Simulation summary

At the HSE06 level, In2Se2S in I41md shows a computed direct band gap of 2.35 eV and a computed E_g (with SOC) of 2.28 eV. According to r2SCAN, Y4Se3S in I4/mmm has a current spin polarisation (positive for majority spin) of 0.00 %, a min. plasma freq. over all directions of 4.50 eV, a largest principal value of the plasma frequency tensor of 6.19 eV, a ρλ product of 12.6 10⁻¹⁶ Ω m², a ρ × λ (best axis) of 11.0 10⁻¹⁶ Ω m² and a product of bulk resistivity and mean free path along the least favourable axis of 17.7 10⁻¹⁶ Ω m². According to a fit to the RPA's screening (on r2SCAN's bands), tetragonal SrHfO3 has a reciprocal screening length of 1.44 Å⁻¹. According to r2SCAN+U, with HSE06's ε∞, Sc3VO6 in R-3 has a max. Gamma-point phonon frequency (incl. LO/TO splitting) of 757 cm^-1 and a maximum refractive index n over all polarization directions of 2.04. According to rev-vdW-DF2, BaSrZn in P4/nmm has a magnetic moment per atom of 0.0 μB per atom. At the r2SCAN level, Pd2GaTe in Pmmn shows a principal plasma energy ratio ħω_p,mid/ħω_p,max of 0.93, a total solar absorptance of a smooth, flat surface of 39 %, a luminous transmittance in daylight (10 nm film) of 31 %, a localized surface plasmon resonance quality factor −ε_1/ε_2 at 633 nm of 0.36, a R(633 nm) of 56 % and a polarization contrast in reflectance at 633 nm of 14 points. At the r2SCAN level, the (110) surface of Cd4Ge2O7(O3) in Imm2 shows a surface formation energy of 0.8 J/m². According to r2SCAN, Ba2MnTe3 in Pnma (remark: without scattering by spins) has a r2SCAN-BTE κ_l ∥ a at 300 K of 0.95 W/mK, a κ_lat,b (300 K, BTE, r2SCAN) of 1.62 W/mK, a c-axis κ_lat at 300 K from first-principles Boltzmann transport (r²SCAN) of 0.88 W/mK, an isotopically pure average lattice thermal conductivity at 300 K (r2SCAN, BTE) of 1.16 W/mK and a maximum directional lattice thermal conductivity at 300 K from the Boltzmann transport equation with r2SCAN of 1.62 W/mK.